r2SCAN meta-GGA gives tetragonal Ag3La2MgZn4 [P-4m2, tetragonal] a main component Vzz of the EFG tensor at La of 5.27 ×10²¹ V/m², a lanthanum electric field gradient (EFG) asymmetry parameter of 0.47, a magnitude of CQ(La) of 26.2 MHz, a highest zero-field quadrupole resonance frequency of the La nuclei of 5.49 MHz, a main component Vzz of the EFG tensor at Mg of -1.11 ×10²¹ V/m² and a magnesium electric field gradient (EFG) asymmetry parameter of 0.00. r2SCAN meta-GGA predicts that monoclinic GaSc6Zn3 [P21/m, monoclinic] has a main component Vzz of the EFG tensor at Ga of 2.18 ×10²¹ V/m², a gallium electric field gradient (EFG) asymmetry parameter of 0.66, a magnitude of CQ(Ga) of 9.01 MHz and a highest zero-field quadrupole resonance frequency of the Ga nuclei of 4.81 MHz. r²SCAN+rVV10 predicts that triclinic C14H14OSe [P-1, triclinic] has a main component Vzz of the EFG tensor at O of 15.2 ×10²¹ V/m², an oxygen electric field gradient (EFG) asymmetry parameter of 0.76, a magnitude of CQ(O) of 9.38 MHz, a highest zero-field quadrupole resonance frequency of the O nuclei of 2.58 MHz, a main component Vzz of the EFG tensor at Se of -52.3 ×10²¹ V/m² and a selenium electric field gradient (EFG) asymmetry parameter of 0.59. r2SCAN meta-GGA gives orthorhombic BiLaPt10 [Pmmm, orthorhombic] a main component Vzz of the EFG tensor at La of 13.2 ×10²¹ V/m², a lanthanum electric field gradient (EFG) asymmetry parameter of 0.09, a magnitude of CQ(La) of 65.7 MHz, a highest zero-field quadrupole resonance frequency of the La nuclei of 14.1 MHz, a main component Vzz of the EFG tensor at Bi of 51.2 ×10²¹ V/m² and a bismuth electric field gradient (EFG) asymmetry parameter of 0.15. r2SCAN meta-GGA predicts that orthorhombic Mg8Pt2Zn [Immm, orthorhombic] has a main component Vzz of the EFG tensor at Zn of 3.81 ×10²¹ V/m², a zinc electric field gradient (EFG) asymmetry parameter of 0.58, a magnitude of CQ(Zn) of 11.2 MHz and a highest zero-field quadrupole resonance frequency of the Zn nuclei of 3.19 MHz. r²SCAN+rVV10 gives cubic ordered CdTe0.25Se0.75 [P-43m, cubic] a main component Vzz of the EFG tensor at Cd of 0.47 ×10²¹ V/m², a cadmium electric field gradient (EFG) asymmetry parameter of 0.00, a main component Vzz of the EFG tensor at Te of 0.00 ×10²¹ V/m², a main component Vzz of the EFG tensor at Se of 4.71 ×10²¹ V/m² and a selenium electric field gradient (EFG) asymmetry parameter of 0.00. r2SCAN meta-GGA gives tetragonal Rh2ZnZr [P4/mmm, tetragonal] a main component Vzz of the EFG tensor at Zr of 0.16 ×10²¹ V/m², a zirconium electric field gradient (EFG) asymmetry parameter of 0.00, a magnitude of CQ(Zr) of 0.687 MHz, a highest zero-field quadrupole resonance frequency of the Zr nuclei of 0.206 MHz, a main component Vzz of the EFG tensor at Rh of -8.49 ×10²¹ V/m² and a rhodium electric field gradient (EFG) asymmetry parameter of 0.53. r²SCAN+rVV10 gives triclinic Ag2AsCl8Rb [P-1, triclinic] a main component Vzz of the EFG tensor at Rb of 4.30 ×10²¹ V/m², a rubidium electric field gradient (EFG) asymmetry parameter of 0.37, a magnitude of CQ(Rb) of 13.9 MHz, a highest zero-field quadrupole resonance frequency of the Rb nuclei of 7.10 MHz, a main component Vzz of the EFG tensor at Ag of -5.34 ×10²¹ V/m² and a silver electric field gradient (EFG) asymmetry parameter of 0.33. r2SCAN meta-GGA gives RbNaYF5 [C2/c] a main component Vzz of the EFG tensor at Rb of 5.79 ×10²¹ V/m², a rubidium electric field gradient (EFG) asymmetry parameter of 0.28, a magnitude of CQ(Rb) of 18.7 MHz, a highest zero-field quadrupole resonance frequency of the Rb nuclei of 9.46 MHz, a main component Vzz of the EFG tensor at Na of 0.74 ×10²¹ V/m² and a sodium electric field gradient (EFG) asymmetry parameter of 0.57. r²SCAN+U+rVV10 predicts that monoclinic CdCl6CsMn [C2, monoclinic] has a main component Vzz of the EFG tensor at Cs of -6.78 ×10²¹ V/m², a cesium electric field gradient (EFG) asymmetry parameter of 0.09, a magnitude of CQ(Cs) of 0.563 MHz, a highest zero-field quadrupole resonance frequency of the Cs nuclei of 0.120 MHz, a main component Vzz of the EFG tensor at Cd of -5.57 ×10²¹ V/m² and a cadmium electric field gradient (EFG) asymmetry parameter of 0.67. r2SCAN meta-GGA gives tetragonal CuNi2Zn [P4/mmm, tetragonal] a main component Vzz of the EFG tensor at Ni of -0.91 ×10²¹ V/m², a nickel electric field gradient (EFG) asymmetry parameter of 0.79, a magnitude of CQ(Ni) of 3.58 MHz, a highest zero-field quadrupole resonance frequency of the Ni nuclei of 1.97 MHz, a main component Vzz of the EFG tensor at Cu of -0.71 ×10²¹ V/m² and a copper electric field gradient (EFG) asymmetry parameter of 0.00. r²SCAN+rVV10 gives monoclinic C16H18Au2Cl2S2 [P21/c, monoclinic] a main component Vzz of the EFG tensor at S of -17.4 ×10²¹ V/m², a sulfur electric field gradient (EFG) asymmetry parameter of 0.56, a magnitude of CQ(S) of 29.1 MHz, a highest zero-field quadrupole resonance frequency of the S nuclei of 15.3 MHz, a main component Vzz of the EFG tensor at Cl of 17.8 ×10²¹ V/m² and a chlorine electric field gradient (EFG) asymmetry parameter of 0.05.